Formula, Symmetry, System, Theory, Remark, Result
β-Si3N4, "P63/m, no. 176", "vacancy–B defect pair (v_N–B_Si), charge 0, on the N site with 3 Si at 1.73 Å, atom: Si with 3 N at 1.75 to 1.76 Å, 1.6 Å from the defect", r²SCAN, the vacancy's electrons may be shared out unevenly, net Bader charge on Si in the ground state 2.29 e; Δq_Bader(Si) relative to the pristine bulk -0.79 e
reaction HCl* + O* → OH* + Cl* on Mo/Si-terminated tetragonal MoSi2(110), -, -, harmonic transition-state theory on rev-vdW-DF2, this method missed its lab check on barriers; the saddle has no imaginary mode on a rigid slab, "log10 of the forward rate constant in s⁻¹ at 200 °C, per site at unit coverages 10.1; log10 of the forward rate constant in s⁻¹ at 300 °C, per site at unit coverages 10.4; log10 of the forward rate constant in s⁻¹ at 400 °C, per site at unit coverages 10.6; log₁₀(k_−1/s⁻¹), reverse step, per site with θ = 1 for each reacting adsorbate, T = 300 °C 5.1"
ZnSe, "F-43m, no. 216", "slip by 1/6[11-2] on (111), glide set, electron-doped to 10×10²⁰ e⁻/cm³", LDA on r²SCAN geometries, not checked against measurements, "γ_usf with in-plane atomic positions held fixed and relaxation along the plane normal 809 mJ/m²; generalised stacking fault energy at complete slip, with relaxation restricted to the normal direction 33.0 mJ/m²"
gas-phase dissociative ionization e⁻ + Pd(allyl)(OH) → Pd(OH) + allyl⁺ + 2 e⁻, -, -, CCSD(T)//ωB97X-D3(BJ), not checked against measurements, 0 K thermochemical limit for the reaction 11.14 eV
gaseous RuF(OH), -, name: fluoro(hydroxo)ruthenium, ωB97M-V//ωB97X-D3(BJ), -, Ru 4d AO contribution to the ionized MO (vertical ionization) 47 %; Ru 5s AO contribution to the ionized MO (vertical ionization) 30 %; O 2p AO contribution to the ionized MO (vertical ionization) 11 %; F 2p AO contribution to the ionized MO (vertical ionization) 6 %; fraction of the vertically ionized orbital outside the occupied free-atom shells 5 %; RMS radius of the vertically ionized orbital 1.4 Å
MoO2Br2(ads) → MoOBr2(ads) + O(ads) on Mo(110) at a NH precoverage of 10.7 nm⁻², -, cell cross-section 1.12 nm^2, RPBE//rev-vdW-DF2, "the layer rearranges into a higher form than its reference, and a lower one may exist; no saddle, and the path may rise further", "energy of the highest point on the proposed path relative to the adsorbed reactant 0.95 eV; apparent barrier along the proposed path, referenced to the gas-phase reactant -0.14 eV"
Na on free-standing 1L h-BN with a V_B whose 3 under-coordinated rim atoms are replaced by O, -, "adsorption site, 71-atom periodic sheet", r²SCAN+rVV10, -, "absolute HOMO level on the vacuum scale, atom side -2.56 eV; lowest unoccupied eigenvalue aligned to the electrostatic vacuum potential on the atom's side -1.80 eV"
gaseous Ru(NMe2)2, -, name: bis(dimethylamido)ruthenium, PBE0-D3(BJ)//ωB97X-D3(BJ), -, electronic energy of the S = 2 state relative to the S = 1 state 0.23 eV
bare MgO(100) surface, -, "C atom (bonded to 2 H, C and Zn; one of 2 alike) of intact adsorbed ZnEt2, surface coverage 0.71 nm⁻²", r²SCAN ΔSCF on r²SCAN+rVV10 geometries, not checked against measurements, "core-level C 1s binding-energy shift (relative to C bonded to 2 H, C and Zn in gaseous ZnEt2) -1.39 eV; initial-state part of the C 1s shift (relative to C bonded to 2 H, C and Zn in gaseous ZnEt2) -0.36 eV; final-state (screening) part of the C 1s shift (relative to C bonded to 2 H, C and Zn in gaseous ZnEt2) -1.03 eV"
gas-phase oxidative addition Ru(tmm)(CO)2 + HI → RuH(tmm)I(CO)2, -, tmm: trimethylenemethane, PW6B95-D3(BJ)//ωB97X-D3(BJ), the same calculation in ωB97M-V missed its lab check on activation energies; the saddle lies below the product, enthalpy barrier at 298 K with respect to the free reactants on the singlet potential energy surface -52.7 kJ mol⁻¹
"COOH surface species on an WSi2(112) slab (tetragonal, Si-terminated)", -, -, r²SCAN+rVV10//rev-vdW-DF2, the same calculation in rev-vdW-DF2 missed its lab check, "reaction energy to form it from the gases H2O, CH4 and H2 1.41 eV"
ZnInGaO4, "R3m, no. 160", "Sb on the Ga site (Sb_Ga), BTE-RTA at 300 K, ordered configuration, neutral defect density 1 × 10^20 cm^-3", PBEsol (partly with r²SCAN force constants) + T-matrix and Boltzmann transport, "the same calculation in r2SCAN missed its lab check; the real, disordered material conducts heat much less well", frequency below which phonons contribute 50% of κ_L 1.3 THz; mean free path below which phonons carry 50% of the heat 170 nm
"Ce-doped monoclinic (P21/c) ZrO2 with 6.25% of the cation sites substituted, the dopants filling adjacent cation planes in turn, normal to the polar phase's c axis", -, "relaxed lattice, Zr30Ce2O64 simulation cell", DFT-LDA, -, "mean static k value at fixed strain 20.3; smallest principal component of the clamped static dielectric tensor 16.8; intermediate principal value of the clamped static dielectric tensor 21.1; maximum principal static dielectric constant, strain-clamped 23.0"
midpoint configuration between AbC AcB and AbC BaC in antiparallel-stacked bilayer SnSe2, -, "P = 1 GPa along the layer normal, ABC notation starting at the bottom, uppercase for anion sites", DFT-LDA, not checked against measurements, enthalpy relative to the AbC AcB stacking configuration 44.64 meV per unit cell; d_int (distance between the layers' facing atomic planes) 2.739 Å
the reaction SiHF* → SiF* + H* on Si-terminated NiSi2(111), -, -, harmonic transition-state theory on rev-vdW-DF2, this method missed its lab check on barriers, "log10 of the forward rate constant in s⁻¹ at 200 °C 9.2; log10 of the forward rate constant in s⁻¹ at 300 °C 9.9; log10 of the forward rate constant in s⁻¹ at 400 °C 10.4; log₁₀(k_−1/s⁻¹), reverse step, per site with θ = 1 for each reacting adsorbate, T = 300 °C 10.3"
tetragonal SnO2 (P42/mnm) doped with 5.7×10²⁰ cm⁻³ F (1.04% of the O sites), -, "periodic charge-neutral doping, pristine r2SCAN lattice constants, SOC not included", r²SCAN, not checked against measurements, free-electron density normalized to the dopant density (n/N_dop) 1
single Cu adatom on one layer of pseudomorphic Pd on Ru(0001), -, -, r²SCAN+rVV10, this method missed its lab check on metal adatoms; the added element's arrangement is assumed, "E_ads (vs. isolated atom, negative = bound) -3.133 eV"
In2O3 with an amorphous structure, -, "In atom (bonded to 5 O at 2.08 to 2.24 Å), non-defective cell, melt-quench realization 2", r²SCAN with semicore states, "such values missed their lab check, which had only other elements; a learned potential made the glass", ¹¹⁵In NMR quadrupolar coupling parameter C_Q 415 MHz
Si0.5Ge0.5(100)-(2×1) with the dangling bond of each dimer atom saturated by one Cl, -, "reaction B2H6 → B2H5* + H*, 1.22 nm² slab cell, gas phase at 10 Pa", transition-state theory on optB88-vdW//r²SCAN+rVV10, r2SCAN+rVV10 missed its lab check on sticking probabilities; a lower path may exist; one random arrangement of the alloy; with estimated vibrations, log10 of the forward rate constant from the adsorbed state (s⁻¹) at 250 °C -6.5
"clean NiSi(010) facet (space group No. 62 in the Pnma setting, shortest lattice vector b)", -, "full inhibitor layer of (dimethylamino)trimethylsilane (bound by SiMe3(NMe2) → SiC5H14N* + ½ H2), 1.13 nm² supercell, coverage of 0.9 molecules/nm²", r²SCAN+rVV10, another form might fill its gaps; the full layer is bonded otherwise than a lone molecule; the slab has a lower form, mean C–Si bond distance between adsorbate and surface 1.90 Å; mean N–Si bond distance between adsorbate and surface 2.02 Å; mean Bader charge summed over the atoms of a molecule's largest adsorbed fragment -0.77 e; Δμ per cell vs. the uninhibited surface (positive for positive end outward) 0.94 e Å
hydroxyl-terminated wurtzite ZnO(0001) with bridging OH at a surface density of 5.6 nm⁻², -, "surface Zn atom (bonded to 4 O, and to O of the adsorbate; 1.1 Å below the adsorbate-free surface's top heavy atom) beside the adsorbed product of the step OH* + CF3COOH → O2CCF3* + H2O, surface coverage 0.92 nm⁻²", r²SCAN ΔSCF on r²SCAN+rVV10 geometries, "its lab check passed, but had no case like this; the slab has an unscreened polarization field; the slab's own field lowers the top's lines by roughly 0.2 eV against the substrate's; its calibration, in a metal, may not carry over; the product may have lower forms", Zn 2p3/2 XPS binding energy referred to the vacuum level of the surface before adsorption and calibrated to a single measured peak 1024.55 eV
W(110) (clean surface), -, "MoCl5 adsorbed on a full inhibitor layer of trimethylamine (bound by NMe3 → C3H8N* + ½ H2; 3.4 per nm²), 1.48 nm² slab cell, gas phase at 10 Pa", transition-state theory on r²SCAN+rVV10, not checked against measurements; with estimated vibrations, "log10 θ_eq of the intact molecule at 400 °C, neglecting reactions 0.0"
amorphous 2:2:1 indium-gallium-zinc oxide, -, "Zn atom (neighbours O at 1.89, 1.92, 1.95 and 2.09 Å; nearest metal Ga at 2.91 Å; 2.39 Å from the defect) at interstitial H (charge +1; as a hydroxyl; nearest metals Zn at 2.4 Å, Zn at 2.6 Å, In at 2.7 Å, In at 2.7 Å and In at 2.8 Å)", HSE06 ΔSCF on r²SCAN geometries, "not checked against measurements; a learned potential made the glass; without the cell's charged background, about 0.2 eV higher per unit of positive charge", Zn 2p XPS binding energy shift vs. the mean over Zn atoms in the defect-free film 0.11 eV
otherwise hydrogen-terminated Si(001) 2x1 surface with non-rebonded SB-type steps, -, "reaction Si2H6(g) → Si2H5* + H* (dissociative adsorption) at two neighbouring atoms of a step's edge (bare Si and bare Si), periodic surface cell, 4.73 nm²", RPBE//r²SCAN+rVV10, not checked against measurements, "adsorption energy prior to reaction, negative for binding 0.42 eV; reaction energy relative to the separated reactants -1.60 eV"